First-principles data

tavorite-type FLiNiO4S, substitutional Mn impurity at the Li site, 1 out of 4; DFT (r2SCAN) (remark: doubtful: the moment doesn't fit the electron count, so bands are partly filled on this k-mesh); total magnetic moment per cell: 5.03 μB; max. atomic spin moment m_s: 4.300 μB
Zr8Ga3Co (P422); DFT-LDA; N(E) within ~0.4 eV of E_F: 1.272 states/eV per atom
FeRuSnZr (F-43m); DFT (PBEsol); bulk modulus B_0: 200 GPa
Ir2Rh (P-3m1), (10-11) face, t_film = 11.0 Å; DFT (PBEsol); calculated energy gap: 0.00 eV
YRh2B2C (I4/mmm), (100) surface, 5.6 Å film; HISS+SOC (remark: doubtful: it includes the strain energy of another functional's geometry); surface formation energy: 2.15 J m⁻²
ordered PtS0.4Se1.2Te0.4 (Cm), neutral Pt vacancy (next to 2 S, 3 Se and 1 Te), supercell of 30 atoms; HSE06+D3(BJ); N(E) within ~0.4 eV of E_F: 0.215 states/eV per atom
Cr9Ta4 (R-3m), neutral C at an interstitial site, supercell size: 52 atoms, chemical potential limit: Cr-rich; DFT (r2SCAN); formation energy E_f: 0.18 eV
Al3N2P (Cm), neutral N vacancy (site 4 of 4), 36-atom cell, from the pure elements; hybrid DFT (HSE06) (remark: doubtful: it includes the strain energy of another functional's geometry); formation energy E_f: 4.15 eV
BaIn2Te4 (I422), neutral Te antisite on the In site, pure-element reservoirs, 28-atom supercell; hybrid DFT (HSE06); formation energy E_f: 2.86 eV
dizirconium silicide (Zr2Si) (I4/mcm); SG4; N(E) within ~0.4 eV of E_F: 0.600 states/eV per atom
NbW2 (P2_1/m); DFT (r2SCAN); N(E) within ~0.4 eV of E_F: 0.449 states/eV per atom; Voigt–Reuss–Hill shear modulus: 117.8 GPa; E_Hill: 308.2 GPa; Poisson's ratio (Voigt–Reuss–Hill average): 0.308; speed of sound (longitudinal, polycrystalline): 5.241 km s⁻¹; S-wave velocity of the polycrystalline material: 2.762 km s⁻¹
NbPt2Ru (P4/mmm), substitutional Cu impurity at the Pt site, dopant: Cu, 25%; hybrid DFT (HSE06); N(E) within ~0.4 eV of E_F: 0.307 states/eV per atom
2H-barium nickelate (P6_3/mmc), substitutional Nb impurity at the Ni site, 1 out of 6; DFT (r2SCAN) (remark: doubtful); substitution energy E_sub: -5.47 eV
MgPt2Ta (P4/mmm); DFT (PBEsol); bulk modulus B_0: 179 GPa
NiPt6Zn2 (Fmmm); PET-OMat-S (machine-learned potential); Voigt–Reuss–Hill shear modulus: 66.87 GPa; E_Hill: 180.9 GPa; Poisson's ratio (Voigt–Reuss–Hill average): 0.352; speed of sound (longitudinal, polycrystalline): 4.136 km s⁻¹; S-wave velocity of the polycrystalline material: 1.975 km s⁻¹; Debye temperature Θ_D from the average sound velocity: 270.3 K
AlGaIn2NP3 (Cm); DFT (PBEsol); volume: 20.2 Å³ per atom
AlO4W (C2/m), substitutional Mo impurity at the Al site, 1 out of 8; hybrid DFT (HSE06); total magnetic moment per cell: 3 μB; max. atomic spin moment m_s: 1.816 μB
AlHfNiPd (P-6m2), (11-20) face, t_film = 4.1 Å; hybrid DFT (HSE06); work function Φ: 4.35 eV
Mo3VS6Se2 (Pm), neutral Se-on-S antisite (site 2 of 6), 24-atom cell, from the pure elements; PET-OMAD-S (machine-learned potential) (remark: doubtful: it includes the strain energy of another functional's geometry); formation energy E_f: 0.39 eV
NiAu4Zn3 (P4/mmm), (110) surface, 8.8 Å film; DFT (r2SCAN); mean distance to the closest neighbouring atom: 2.641 Å; slab thickness between the outermost nuclei: 6.886 Å; shortest interatomic distance: 2.568 Å
AgRuSc4 (P4/mmm), neutral Ag vacancy, pure-element reservoirs, 24-atom supercell; DFT (r2SCAN); formation energy E_f: 1.44 eV
BaScSi (P4/nmm), substitutional Al impurity at the Si site, 1 out of 8; PET-OMat-S (machine-learned potential); substitution energy E_sub: 0.96 eV
GeMn3Sc2 (P6_3/mmc), (10-10) face, t_film = 12.7 Å; DFT (PBEsol); magnetic moment per atom: 0.22 μB per atom
TaTi2 (P6/mmm), (10-11) face, t_film = 6.8 Å; DFT (r2SCAN); mean distance to the closest neighbouring atom: 2.688 Å; slab thickness between the outermost nuclei: 4.544 Å